DFT results

| formula | symmetry | system | theory | remark | result |
|---|---|---|---|---|---|
| InAlSb2 | R3m | neutral In vacancy, 28-atom cell, from the pure elements | PET-OMat-S (machine-learned potential) | - | formation energy E$_f$ 2.06 eV |
| CuInSTe | R3m | - | PET-OMAD-S (machine-learned potential) | - | ΔH$_f$ -0.27 eV/atom |
| AlB$_5$N$_6$ | Cm, no. 8 | C$_{N}$ (site 2 of 6), substituted fraction x = 1/18 | r2SCAN+rVV10 | doubtful: it includes the strain energy of another functional's geometry | ΔE$_{sub}$ 4.15 eV |
| CaZrCo$_4$Si$_4$ | C2/m, no. 12 | neutral V$_{Co}$ (site 1 of 2), supercell of 30 atoms | PBEsol | - | mean outward displacement of first-shell atoms from the defect site -0.191 Å; maximum change in position of a host atom 0.248 Å |
| ordered PbSe$_{0.8}$Te$_{0.2}$ | C2/m, no. 12 | - | r2SCAN | - | computed band-gap energy 0.65 eV |
| Cd10Se8TeS | C222 | - | PET-MAD-S 1.6+D3(BJ) (machine-learned potential) | - | volume 28.6 Å^3/atom |
| thortveitite-type In$_2$Si$_2$O$_7$ | - | - | HSE06@PBE | - | computed maximum bandgap in the neighbourhood of the Fermi energy 4.442 eV; computed E$_{LUMO}$ − E$_{HOMO}$ 4.442 eV |
| Sc4SSe3Te2 | - | sheet | HSE06 | - | ionisation energy 5.91 eV |
| ordered Hf$_{0.25}$Zr$_{0.75}$N | P-6m2, no. 187 | (11-20) face, 7.9 Å thick film | vdW-DF | doubtful: it includes the strain energy of another functional's geometry | γ$_{surf}$ 2.58 J/m^2 |
| ordered Mg$_{0.5}$Zn$_{0.5}$O | P4/mmm, no. 123 | Bi$_{Zn}$, +3% (001) epitaxial strain, dopant fraction 1/8 | PBE | - | cell parameter a 3.131 Å; unit cell dimension c 4.366 Å; average distance from the dopant site to its 6 nearest neighbors 2.336 Å; relative change in volume per atom 4.409 % |
| Ti2N2O | Cmc21 | (010) surface, 6.0 Å film | PBEsol | - | CBM depth below vacuum 2.66 eV |
| ordered Hf$_{0.25}$Zr$_{0.25}$Ti$_{0.5}$O$_2$ | Pmm2, no. 25 | Nb$_{Ti}$ (site 1 of 2), substituted fraction x = 1/4 | PBE | - | ΔE$_{sub}$ 1.32 eV |
| ordered LuAl$_{0.5}$Ga$_{0.5}$O$_3$ | R3, no. 146 | - | MACE-MPA-0 (machine-learned potential) | - | polycrystalline transverse sound velocity 3.063 km s⁻¹; θ$_D$ from the mean sound velocity 456.8 K |
| Fe$_5$Co$_2$Ni$_3$ | P2/m, no. 10 | - | EAM (force field) | without LO-TO splitting | highest Γ-point phonon frequency 297 cm^-1 |
| HgMg$_5$S$_4$Se$_2$ | Cm, no. 8 | - | r2SCAN | - | effective mass of electrons 0.26 mₑ |
| SnGe | R-3m | (0001) surface, 21.2 Å film, hydrogen-capped | PBE | - | computed band-gap energy 0.00 eV |